PET-OMAD-S (machine-learned potential) gives Cd3HgSTe3 [R3m] a ΔH_f of -0.34 eV atom⁻¹.

MS1 gives Ir3PtAl4 [P4/mmm] (remark: doubtful: it includes the strain energy of another functional's geometry) a ΔH_f of -1.02 eV atom⁻¹.

rev-vdW-DF2 gives Ta3Mn3Ir3Al2Tl [Imm2] (remark: doubtful: it includes the strain energy of another functional's geometry) a ΔH_f of -0.36 eV atom⁻¹.

DFT-PBEsol predicts that NbWSiC3 [P3m1] has a ΔH_f of 0.25 eV atom⁻¹.

DFT-PBEsol gives CaZn2Al2 [P4/mmm] a ΔH_f of -0.27 eV atom⁻¹.

DFT-PBEsol predicts that Cs2NaScH6 [Fm-3m] has a ΔH_f of -0.31 eV atom⁻¹.

DFT-PBEsol gives WIr4Al5 [P4/mmm] a ΔH_f of -0.70 eV atom⁻¹.

GAM predicts that Ti4CoSi [I422] has a ΔH_f of -0.47 eV atom⁻¹.

r²SCAN+SOC gives Ba6Sr2CaZn3 [Cmm2] a ΔH_f of -0.07 eV atom⁻¹.

MS1 gives Sc2InGaN4 [R-3m] a ΔH_f of -0.88 eV atom⁻¹.

LAK predicts that CaCd2Zn2Se5 [R3m] (remark: doubtful: it includes the strain energy of another functional's geometry) has a ΔH_f of -1.03 eV atom⁻¹.

MACE-MPA-0 (machine-learned potential) predicts that In2Al5N4As3 [R3m] (remark: doubtful: it relaxed to a cell whose proportions differ from the given one's by over 8%) has a ΔH_f of -0.60 eV atom⁻¹.

DFT-r2SCAN predicts that Zr2Pt2AlSb [I-42d] has a ΔH_f of -1.18 eV atom⁻¹.

DFT (LDA) gives AgZn3InSe5 [P1] (remark: doubtful: it includes the strain energy of another functional's geometry) a ΔH_f of -0.52 eV atom⁻¹.

DFT (LDA) gives BaLaIr2Ge2 [P4mm] (remark: doubtful: it includes the strain energy of another functional's geometry) a ΔH_f of -0.65 eV atom⁻¹.

DFT (LDA) predicts that TlLiMg3O4 [Cm] has a ΔH_f of -2.39 eV atom⁻¹.

MACE-MPA-0 (machine-learned potential) gives beta-silver aluminate a ΔH_f of -2.03 eV atom⁻¹.

r²SCAN+D3(BJ)-ATM predicts that Tl2PdO2 [Cmc21] has a ΔH_f of -0.61 eV atom⁻¹.

DFT-PBEsol gives Hf2Ge2SeS [P4mm] a ΔH_f of -1.09 eV atom⁻¹.

r²SCAN+SOC predicts that TiAlSi [P-62m] (remark: doubtful: it includes the strain energy of another functional's geometry) has a ΔH_f of -0.45 eV atom⁻¹.

RPA@r²SCAN gives RbIrS2 [R-3m] a ΔH_f of -0.88 eV atom⁻¹.

DFT-PBEsol predicts that MnFeSi8 [Cmmm] has a ΔH_f of -0.23 eV atom⁻¹.

r²SCAN+rVV10 predicts that CuAg3In2 [P2/m] has a ΔH_f of 0.01 eV atom⁻¹.

DFT-r2SCAN predicts that Zr6ZnP2 [P-62m] has a ΔH_f of -0.83 eV atom⁻¹.

MACE-MPA-0 (machine-learned potential) predicts that Zr2Mg3Ge [Pmm2] has a ΔH_f of -0.05 eV atom⁻¹.

SG4 predicts that BaCdSe2 [P63/mmc] has a ΔH_f of -1.17 eV atom⁻¹.

DFT-r2SCAN predicts that WPtAgAl [F-43m] has a ΔH_f of 0.28 eV atom⁻¹.

vdW-DF3-opt2 gives Rb3NaI8 [Cm] a ΔH_f of -1.27 eV atom⁻¹.

DFT-r2SCAN predicts that Sc4GaAlN6 [Amm2] has a ΔH_f of -1.63 eV atom⁻¹.

PET-OMAD-S (machine-learned potential) gives Zn2PN3 [Cmc21] a ΔH_f of -0.52 eV atom⁻¹.

DFT-PBEsol predicts that Pb3SrO4 [Cmmm] has a ΔH_f of -1.43 eV atom⁻¹.

DFT-PBEsol gives NaIn2Br3 [Immm] a ΔH_f of -1.00 eV atom⁻¹.